Calculated properties

Within DFT (PBE), MnPS3 (space group C2/m) (remark: not the ground state) is found to have a theoretical bandgap energy of 0.00 eV. Measurements on it find an optical gap of 3.0 eV (monoclinic). Nb (space group Im-3m) (+1% biaxial strain in the (001) plane) was studied in r2SCAN meta-GGA, where its mean density of states in a window of roughly ±0.2 eV centred on E_F equals 1.470 states/eV per atom, its mean Fermi speed equals 5.736 10⁵ m/s, its strain energy equals 2.551 meV per atom and its average in-plane stress (tensile positive) equals 2.291 GPa. Within DFT (PBE), IrCo (space group Pm) (-1% biaxial strain in the (010) plane) is found to have an a-axis lattice constant of 4.525 angstrom, a length of lattice vector b of 2.682 angstrom, a lattice parameter c of 6.301 angstrom, a ρ_calc of 16.36 g/cm^3, an average nearest-neighbor distance of 2.528 angstrom and a shortest center-to-vertex distance in the Co coordination polyhedron of 2.486 angstrom. Within MACE-MPA-0 (machine-learned potential), Mn6InGaC2 (space group P4/mmm) is found to have a G_H of 88.69 GPa, a Young's modulus (Voigt–Reuss–Hill average) of 223.5 GPa, an elastic constant C11 of 277.7 GPa, an elastic constant C12 of 95.65 GPa, an elastic constant C13 of 93.28 GPa and an elastic constant C33 of 275.7 GPa. Ag2CO3 (space group C2/m) (at 7.5 GPa) was studied in r2SCAN meta-GGA, where its a-axis lattice constant equals 9.034 angstrom, its length of lattice vector b equals 5.195 angstrom, its lattice parameter c equals 6.378 angstrom, its ρ_calc equals 6.669 g/cm^3, its average nearest-neighbor distance equals 1.663 angstrom and its shortest center-to-vertex distance in the O coordination polyhedron equals 1.289 angstrom. Measurements on Ag2CO3 (monoclinic, P21/m) at ambient pressure find a density of 6.077 g/cm³ (293 K). KScZr2O6 (space group Pmm2) was studied in vdW-DF2, where its theoretical bandgap energy equals 3.38 eV. Within r2SCAN meta-GGA, HfSnSe4 (space group P4/mmm) (at 1 GPa) is found to have a mean density of states in a window of roughly ±0.2 eV centred on E_F of 0.540 states/eV per atom. Within DFT (PBEsol), Suzuki-type Li6MgBr8 is found to have a ΔH_f of -1.68 eV/atom.